Computed values

With PBEsol + Landauer transport, we obtain for Al at the Σ9 (114)[1-10] symmetric tilt grain boundary in bcc W (substituting for W, 2.35 solute atoms per nm²) (remark: the same calculation in r2SCAN missed its lab check on pure metals' clean boundaries; the functionals differ widely on the added resistance; may not be converged) a solute-induced increase in specific grain boundary resistance of 0.080 fΩ m², a RA product of 1.31 fΩ m², an average reflection probability R of 55.4 % and a Landauer conductance divided by cross-sectional area of 0.4244 ×10¹⁵ S/m².
Calculations on Ta at the Σ5 (310)[001] symmetric tilt grain boundary in fcc Ir (substitutional at Ir site, 1.07 solute atoms/nm²) with LAK + Landauer transport (remark: the same calculation in r2SCAN missed its lab check on pure metals' clean boundaries; may not be converged) yield a solute-induced increase in specific grain boundary resistance of 0.055 fΩ m², a RA product of 0.875 fΩ m², an average reflection probability R of 63.8 % and a Landauer conductance divided by cross-sectional area of 0.7292 ×10¹⁵ S/m².
With r2SCAN + Landauer transport, we obtain for Sn substituting for Al at the Σ3 (111)[1-10] symmetric tilt grain boundary in CsCl-type NiAl (3.52 solute atoms per nm²) (remark: this method missed its lab check on pure metals' clean boundaries; may not be converged) a solute-induced increase in specific grain boundary resistance of 0.002 fΩ m², a RA product of 0.702 fΩ m², an average reflection probability R of 43.1 % and a Landauer conductance divided by cross-sectional area of 0.6144 ×10¹⁵ S/m².
With PBEsol + Landauer transport, we obtain for Mo at the coherent twin boundary of a Σ3 (111)[1-10] symmetric tilt bicrystal of fcc Rh (substitutional at Rh site, 5.33 solute atoms/nm²) (remark: the same calculation in r2SCAN missed its lab check on pure metals' clean boundaries; may not be converged) a solute-induced increase in specific grain boundary resistance of 0.229 fΩ m², a RA product of 0.307 fΩ m², an average reflection probability R of 40.4 % and a Landauer conductance divided by cross-sectional area of 1.313 ×10¹⁵ S/m².
Calculations on Al occupying Ti sites at the (131) twin plane in C54 TiSi2 (solute coverage 1.37 nm⁻², axes a < b < c) with PBEsol + Landauer transport (remark: the same calculation in r2SCAN missed its lab check on pure metals' clean boundaries; may not be converged) yield a solute-induced increase in specific grain boundary resistance of -0.15 fΩ m², a RA product of 1.77 fΩ m², an average reflection probability R of 52.4 % and a Landauer conductance divided by cross-sectional area of 0.2967 ×10¹⁵ S/m².
With r2SCAN + Landauer transport, we obtain for W at the interface of a Σ13 (431)[-111] symmetric tilt bicrystal of fcc Cu (substitutional at Cu site, 1.02 solute atoms/nm²) (remark: this method missed its lab check on pure metals' clean boundaries; may not be converged) a solute-induced increase in specific grain boundary resistance of 0.265 fΩ m², a RA product of 0.407 fΩ m², an average reflection probability R of 32.0 % and a Landauer conductance divided by cross-sectional area of 0.7868 ×10¹⁵ S/m².
Calculations on the Ni-on-Ru substitutional defect at a CsCl-type RuAl Σ5 (210)[001] symmetric tilt CSL boundary (solute coverage of 2.51 nm⁻²) with LAK + Landauer transport (remark: the same calculation in r2SCAN missed its lab check on pure metals' clean boundaries; the solute hardly binds there; the solute's site lies off the boundary plane; may not be converged) yield a solute-induced increase in specific grain boundary resistance of 0.42 fΩ m², a RA product of 2.37 fΩ m², an average reflection probability R of 75.9 % and a Landauer conductance divided by cross-sectional area of 0.3206 ×10¹⁵ S/m².
Calculations on cobalt substituting for Al at the Σ11 (113)[1-10] symmetric tilt grain boundary in L1₂ Al3Sc (solute coverage of 0.9 nm⁻²) with LDA + Landauer transport (remark: the same calculation in r2SCAN missed its lab check on pure metals' clean boundaries; the solute hardly binds there; the solute's site lies off the boundary plane; what a magnetic solute adds depends strongly on the functional; the functionals differ on the solute's moment; may not be converged; its magnetic state is unsure) yield a solute-induced increase in specific grain boundary resistance of 0.12 fΩ m², a RA product of 1.83 fΩ m², an average reflection probability R of 51.2 % and a Landauer conductance divided by cross-sectional area of 0.2796 ×10¹⁵ S/m².
With r2SCAN + Landauer transport, we obtain for the Ni-doped (20-21)[1-210] symmetric tilt grain boundary in hcp Ru (substitutional at Ru site, 4.18 solute atoms/nm²) (remark: this method missed its lab check on pure metals' clean boundaries; may not be converged) a solute-induced increase in specific grain boundary resistance of 0.235 fΩ m², a RA product of 0.701 fΩ m², an average reflection probability R of 51.3 % and a Landauer conductance divided by cross-sectional area of 0.7319 ×10¹⁵ S/m².